First-principles data

formula; symmetry; case; functional; remark; result
theta-Al2O3; -; F–vacancy defect pair (F_O–V_O), minimum-energy configuration at every charge state; HSE06; "the supercell may bias an open shell's anisotropy; not checked against measurements"; "biaxial strain coefficient of the formation energy, (001) plane, tensile strain positive, charge state q = 0 45 meV/%; ∂E_form/∂ε for [100] uniaxial loading with free lateral relaxation, tensile strain positive, charge 0 -15 meV/%"
SiI2CH3* on the Si-terminated hexagonal MoSi2(10-11) surface; -; -; r2SCAN+rVV10//rev-vdW-DF2; "the same calculation in rev-vdW-DF2 missed its lab check; the surface itself rearranges"; ΔEf [CH4(g)/SiH4(g)/HI(g)/H2(g) reference] -2.55 eV
Al; Fm-3m, no. 225; intrinsic stacking fault (ISF) on (111), 3% compressive strain normal to the plane, including the work done against the constant normal stress; r2SCAN; not checked against measurements; fault energy per unit area 182 mJ/m²
a-HfO2 slab with 6.7 surface OH per nm²; -; "reaction C2H5O* + H* → EtOH at a full inhibitor layer of ethanol (bound by EtOH + OH* → C2H5O* + H2O; 5.9 per nm²), A = 1.19 nm² per cell"; transition-state theory on ωB97M-V//r2SCAN+rVV10; "r2SCAN+rVV10 missed its lab check on layers' densities and losses; one patch of a glass that a learned potential made"; "forward activation energy from the Arrhenius equation at 250 °C 0.55 eV; log10(kf/s⁻¹) at 250 °C 8.4; lg(k_rev/s⁻¹), T = 250 °C 9.4; Ea for desorption of the gaseous product (Arrhenius, 250 °C) 0.85 eV; log10 k_des (k_des in s⁻¹) for the gaseous product at 250 °C 9.1"
the Σ65 (740)[001] symmetric tilt grain boundary in fcc Ir; -; -; PBEsol with spin–orbit coupling + Landauer transport; the same calculation in r2SCAN missed its lab check; "Sharvin-corrected specific resistance 0.571 fΩ m²; mean electron reflection probability 52.7 %; Landauer–Büttiker conductance per unit area 0.9223 ×10¹⁵ S/m²"
wurtzite-structure Al0.75Sc0.25N with 12.5% cation-site occupancy by germanium and 4.17% charge-compensating metal-site vacancies; -; fully relaxed, single Al28Sc12Ge6N48 SQS; r2SCAN+rVV10; not checked against measurements; "a-axis lattice parameter 3.236 Å; lattice constant c 4.999 Å"
NTa; P-6m2, no. 187; unsupported (10-10) film with a thickness of 1.27 nm, made, thickness: 10 atomic layers, faces: nonequivalent, top termination: Ta, T: 300 K, current direction: [0001], projection: atomic spheres; r2SCAN; a slightly lower magnetic state may exist; "ballistic conductance projected onto layer 7 from the top (Ta), normalised to the total 11.7 %; ballistic conductance projected onto layer 8 from the top (N), normalised to the total 1.2 %; ballistic conductance projected onto layer 9 from the top (Ta), normalised to the total 12.0 %; ballistic conductance projected onto layer 10 from the top (N), normalised to the total 5.5 %"
gaseous Ta(OH)4; -; name: tetrahydroxotantalum; ωB97M-V without VV10//ωB97X-D3(BJ); -; electric dipole moment 0.06 D
S–Hg pair (neutral atoms, isolated); -; lowest electronic state found, classical scattering, repulsive part of the potential, vs. center-of-mass energy; scalar-relativistic Hartree-Fock; not checked against measurements; "elastic momentum-transfer cross section Qm at 100 eV 4.25 Å²; elastic momentum-transfer cross section Qm at 300 eV 2.65 Å²; elastic momentum-transfer cross section Qm at 1000 eV 1.45 Å²; elastic momentum-transfer cross section Qm at 3000 eV 0.734 Å²"
one Bi atom on free-standing graphene with a six-atom hole (one ring) whose 6 rim atoms each carry one H; -; where it lands; r2SCAN+rVV10; -; "Bader charge on the Bi atom 0.08 e; Hirshfeld moment on Bi 2.73 μ_B; total spin magnetic moment 3 μ_B; nearest-neighbor Bi–H distance 3.38 Å; nearest-neighbor Bi–C distance 4.01 Å"
skutterudite-type NiSb3; -; after r2SCAN structural relaxation; r2SCAN with spin–orbit coupling; -; ρλ at constant λ 17.9 ×10⁻¹⁶ Ω m²
the gas-phase dissociative ionization e⁻ + Ta(OMe)2 → Ta(OMe) + OCH3⁺ (rearranged) + 2 e⁻; -; -; PBE0-D3(BJ)//ωB97X-D3(BJ); "not checked against measurements; a ground state's spin is unsure"; thermochemical threshold at 0 K 12.62 eV
removal of one chlorine atom from an isolated GeCl3(NiPr2) molecule to leave GeCl2(NiPr2); -; -; B2GP-PLYP-D3(BJ)//ωB97X-D3(BJ); not checked against measurements; BDE at 0 K 3.76 eV
gaseous Rh(dmae)2⁺; -; singlet, cation of: bis(2-dimethylaminoethoxo)rhodium; B2GP-PLYP-D3(BJ)//ωB97X-D3(BJ); -; singlet-to-triplet electronic energy change 0.27 eV
the gas-phase ion-pair formation e⁻ + HfCl2(OH) → HfCl2⁺ + OH⁻ + e⁻; -; -; ωB97M-V//ωB97X-D3(BJ); not checked against measurements; thermochemical threshold at 0 K 11.50 eV
gaseous Ti(NH2)3⁻; -; singlet, anion of: triamidotitanium; PBE0-D3(BJ)//ωB97X-D3(BJ); "a ground state's spin is unsure; more diffuse functions might bind the anion more; the ion is at best metastable"; singlet-to-triplet electronic energy change -0.10 eV